Computed values

With GGA-PBEsol, we obtain for FePt2Pd in No. 47 (same cell size and shape as FePt2Ni) a mean density of states in a window of roughly ±0.2 eV centred on EF of 1.002 states/eV per atom, an average band velocity magnitude at EF of 3.628 10⁵ m/s, a spin polarization near the Fermi level of 8.30 %, a highest spin moment of any atom of 2.843 μ_B and a μ_orb of the most magnetic element of 0.072 μ_B.
Calculations on PtNi7 in No. 187 (+0.5% [11-20] uniaxial strain) with HSE06 hybrid DFT (remark: doubtful: the cell isn't fully relaxed) yield a mean density of states in a window of roughly ±0.2 eV centred on EF of 0.276 states/eV per atom, a spin polarization near the Fermi level of -25.15 %, a highest spin moment of any atom of 1.099 μ_B, a strain energy per atom of -24.55 meV atom⁻¹ and a uniaxial stress σ (positive in tension) of 0.847 GPa.
With rVV10, we obtain for RhNi4 in I4/mmm a mean density of states in a window of roughly ±0.2 eV centred on EF of 1.583 states/eV per atom, a spin polarization near the Fermi level of -61.84 %, a VRH shear modulus G of 93.85 GPa, a Young's modulus E in the Hill approximation of 243.0 GPa, an elastic stiffness coefficient c11 of 333.6 GPa and an elastic stiffness coefficient c12 of 104.1 GPa.
With GGA-PBEsol, we obtain for Pb2SnHgTe4 in P2/m a mean density of states in a window of roughly ±0.2 eV centred on EF of 0.260 states/eV per atom.
With GGA-PBEsol, we obtain for ZnIn8 in No. 139 (P = 2 GPa) a mean density of states in a window of roughly ±0.2 eV centred on EF of 0.420 states/eV per atom.
With HSE06+D3(BJ), we obtain for A7 P ((0001) in-plane biaxial strain of -1%) a mean density of states in a window of roughly ±0.2 eV centred on EF of 0.131 states/eV per atom.
Calculations on TiMoPd4 in No. 12 with HLE17 yield a mean density of states in a window of roughly ±0.2 eV centred on EF of 0.698 states/eV per atom.
Calculations on TaNbCo3Al3 in No. 99 ((001) in-plane biaxial strain of -1%) with MS-B86bl yield a mean density of states in a window of roughly ±0.2 eV centred on EF of 0.856 states/eV per atom, a strain energy per atom of 2.116 meV atom⁻¹ and an avg. in-plane stress (+ = tension) of -2.522 GPa.
With BEEF-vdW, we obtain for Au7Cu2 in C2/m a mean density of states in a window of roughly ±0.2 eV centred on EF of 0.300 states/eV per atom.
With GGA-PBEsol, we obtain for VPt7 in Fm-3m a mean density of states in a window of roughly ±0.2 eV centred on EF of 1.412 states/eV per atom, a spin polarization near the Fermi level of 27.56 % and a highest spin moment of any atom of 1.232 μ_B.
With BEEF-vdW, we obtain for Mn2Cu3 in No. 139 (remark: not the ground state) a mean density of states in a window of roughly ±0.2 eV centred on EF of 0.562 states/eV per atom, a spin polarization near the Fermi level of -39.73 % and a highest spin moment of any atom of 3.633 μ_B.
With SCAN+rVV10, we obtain for IrNi2Si4 in No. 166 a mean density of states in a window of roughly ±0.2 eV centred on EF of 0.283 states/eV per atom.
With LAK, we obtain for Nb6MnMg in Pm-3 (on the lattice of Nb6MnAl) (remark: doubtful) a mean density of states in a window of roughly ±0.2 eV centred on EF of 0.552 states/eV per atom.
With vdW-DF2, we obtain for Ba2LaCoO6 in No. 225 ((001) in-plane biaxial strain of -1%) a mean density of states in a window of roughly ±0.2 eV centred on EF of 0.535 states/eV per atom, a spin polarization near the Fermi level of -99.76 % and a highest spin moment of any atom of 1.294 μ_B.
Calculations on W2Ni in No. 140 with mBEEF yield a mean density of states in a window of roughly ±0.2 eV centred on EF of 1.004 states/eV per atom.
With r2SCAN meta-GGA, we obtain for NbIr in No. 10 a mean density of states in a window of roughly ±0.2 eV centred on EF of 0.945 states/eV per atom.
Calculations on TiAl2 in Cmmm (+0.75% biaxial strain in the (100) plane) with optB86b-vdW yield a mean density of states in a window of roughly ±0.2 eV centred on EF of 0.441 states/eV per atom.
With GGA-PBEsol, we obtain for LiTiZr2O6 in I4/m (on the lattice of LiTiPb2O6) a mean density of states in a window of roughly ±0.2 eV centred on EF of 0.389 states/eV per atom, a spin polarization near the Fermi level of 7.71 % and a highest spin moment of any atom of 0.033 μ_B.
Calculations on InMgSb in R3m with SOGGA yield a mean density of states in a window of roughly ±0.2 eV centred on EF of 0.344 states/eV per atom.
With HSE03, we obtain for Al3Te2 in No. 166 a mean density of states in a window of roughly ±0.2 eV centred on EF of 0.263 states/eV per atom.
With DFT-LDA, we obtain for Ti2Rh in No. 139 (+3% [001] uniaxial strain) a mean density of states in a window of roughly ±0.2 eV centred on EF of 0.487 states/eV per atom and an average band velocity magnitude at EF of 4.084 10⁵ m/s.
Calculations on ReB3 in No. 166 with r2SCAN meta-GGA yield a mean density of states in a window of roughly ±0.2 eV centred on EF of 0.321 states/eV per atom.
Calculations on Ag7Pb3 in No. 12 (P = 10 GPa) with rev-vdW-DF2 yield a mean density of states in a window of roughly ±0.2 eV centred on EF of 0.289 states/eV per atom.
With PBEsol+D3(BJ), we obtain for Ag7Ga2 in P-3m1 (+2% uniaxial strain along [0001]) a mean density of states in a window of roughly ±0.2 eV centred on EF of 0.257 states/eV per atom and a uniaxial stress σ (positive in tension) of 2.025 GPa.
With DFT-LDA, we obtain for UFe2Si2 in No. 139 ((001) in-plane biaxial strain of +0.75%) a mean density of states in a window of roughly ±0.2 eV centred on EF of 0.874 states/eV per atom, a highest spin moment of any atom of 0.000 μ_B, a strain energy per atom of 1.994 meV atom⁻¹ and an avg. in-plane stress (+ = tension) of 3.144 GPa.
With r²SCAN+rVV10, we obtain for CrB-type NiB a mean density of states in a window of roughly ±0.2 eV centred on EF of 0.269 states/eV per atom and an average band velocity magnitude at EF of 4.824 10⁵ m/s.
With AM05, we obtain for Pt2Si3 in P63/mmc (-0.5% uniaxial strain along [11-20]) a mean density of states in a window of roughly ±0.2 eV centred on EF of 0.293 states/eV per atom.
With GGA-PBEsol, we obtain for CsNdO2 in R-3m (remark: doubtful: the run may have ended in a false, metastable or unconverged electronic or spin state) a mean density of states in a window of roughly ±0.2 eV centred on EF of 1.169 states/eV per atom, an average band velocity magnitude at EF of 0.677 10⁵ m/s and a spin polarization near the Fermi level of 99.44 %.
Calculations on CoSn2 in No. 140 (+3% [100] uniaxial strain) with DFT-LDA yield a mean density of states in a window of roughly ±0.2 eV centred on EF of 0.537 states/eV per atom.
Calculations on Ti3Pd3Si2Ge in No. 174 with HSE06 hybrid DFT yield a mean density of states in a window of roughly ±0.2 eV centred on EF of 0.272 states/eV per atom.
Calculations on delta-Pd2Al3 (+1% [1-100] uniaxial strain) with r2SCAN meta-GGA yield a mean density of states in a window of roughly ±0.2 eV centred on EF of 0.213 states/eV per atom, a strain energy per atom of 0.884 meV atom⁻¹ and a uniaxial stress σ (positive in tension) of 1.781 GPa.
With GGA-PBEsol, we obtain for In3AlN2P2 in Cm a mean density of states in a window of roughly ±0.2 eV centred on EF of 0.095 states/eV per atom.